Simulation summary

Calculations on Pt on Si's site in beta-Si3N4 [P63/m] (charge -4, Pt relaxed off the site, no free-carrier scattering, 1e20 defects/cm³, averaged over directions) with HSE06 (partly with r2SCAN force constants) + T-matrix and Boltzmann transport (remark: the same calculation in r2SCAN missed its lab check on dopants that give free carriers; the defect's scattering is probably a little low; this method makes the pure crystal's conductivity far too high) yield a thermal resistivity increment ΔW (300 K) of 18 m K/kW.